Computed values

Calculations on a sheet of InGaS2 (P63mc) (1 layer) with optB88-vdW (remark: doubtful) yield an IP of 6.50 eV. Calculations on the (100) surface of chromium iron arsenide CrFeAs (P4/nmm) (3.6 Å thick film) with PBEsol yield an E_vac − EF of 4.68 eV. With r²SCAN, we obtain for an Ag-on-Ni substitution (next to 2 Al, 6 Ni and 6 Si) in cobalt nickel aluminum silicide CoNi4Al2Si3 (Amm2) (25% Ag substitution) an a-axis lattice constant of 2.724 Å, a b of 3.955 Å, a unit-cell edge length c of 23.54 Å, an average bond length at the dopant site (14 nearest neighbors) of 3.093 Å and a per-atom volume change ΔV/V0 of 15.09 %. With PBEsol, we obtain for the (001) surface of Au-Al compound AuAl (Pnma) (12.5 Å thick film) a mean nearest-neighbour distance of 2.577 Å, an extent of the slab's atomic coordinates along the surface normal of 11.01 Å and a minimum atomic pair distance r_min of 2.545 Å. With PBE+U, we obtain for an ordered Hf0.5Ti0.5O2(110) slab (C2/m) (10.9 Å thick film) an IP of 7.12 eV. With PBEsol, we obtain for Ta3Sn (Pm-3n) (remark: doubtful) an electronic density of states near the Fermi level (within about 0.4 eV) of 0.920 states/eV per atom. Calculations on a neutral missing Sc atom in thorium scandium arsenide ThSc3As4 (Pm-3m) (supercell size: 32 atoms, reference: pure elements) with r²SCAN yield an energy of formation of 3.94 eV. Calculations on the (100) surface of aluminum antimonide (AlSb) (I-4m2) (8.2 Å thick film) with PBE yield an electronic density of states near the Fermi level (within about 0.2 eV) of 0.477 states/eV per atom.